DFT results

Q: What does EAM (force field) give for Fe1 Ni2 W7 (#38)?
A: The volume is 14.8 Å³/atom.

Q: What does MACE-MPA-0 (machine-learned potential) give for cuprite-type Ag₂O?
A: The vL (polycrystal) is 3.098 km/s, the polycrystalline shear wave velocity is 0.718 km/s and the θD from the mean sound velocity is 91.74 K.
As measured, it has a Debye temperature of 90 K.

Task: estimate the GGA-PBE result for ilmenite-type LiNbO₃ (0001) (#148) (18.9 Å film) (remark: doubtful: it includes the strain energy of another functional's geometry).
Answer: specific surface energy 0.24 J/m²

Q: What does RPBE give for As2 Ga2 In1 P1 (112̄0) (#156) (10.3 Å film) (remark: doubtful: it includes the strain energy of another functional's geometry)?
A: The specific surface energy is 0.36 J/m².

Q: What does r2SCAN meta-GGA give for the (110) surface of HfVO4 (I41md) (7.1 Å film)?
A: The CBM depth below vacuum is 5.11 eV.

Q: What does GGA-PBEsol give for Co (111) (#225) (12.0 Å film)?
A: The work function φ is 5.14 eV.
As measured, Co (fcc, Fm-3m) has a work function of 5 eV.

Task: estimate the GGA-PBE result for Al1 As2 Ga1 In2 Sb2 (#8).
Answer: enthalpy of formation -0.19 eV/atom

Q: What does GGA-PBEsol give for Bi1 Sb3 Se2 Te4 (010) (#8) (6.3 Å film)?
A: The CBM depth below vacuum is 4.57 eV.

Task: estimate the GGA-PBEsol result for Cu2 P1 S2 Sc1 (100) (#139) (7.3 Å film).
Answer: theoretical VBM–CBM gap 0.00 eV

Task: estimate the DFT-LDA result for Cu1 Ni2 Sn1 (001) (#63) (6.5 Å film) (remark: doubtful: it includes the strain energy of another functional's geometry).
Answer: specific surface energy 1.63 J/m²

Task: estimate the r²SCAN0 result for Ag1 Hg1 I1 Te1 (#51).
Answer: theoretical VBM–CBM gap 2.97 eV

Task: estimate the GGA-PBEsol result for the neutral point defect V_{Si} (next to 1 Si and 3 Sn) in Si5 Sn3 (#215) (32-atom cell) (remark: doubtful).
Answer: cell spin magnetic moment 0.343 Bohr magnetons and maximum atom-resolved spin moment 0.045 Bohr magnetons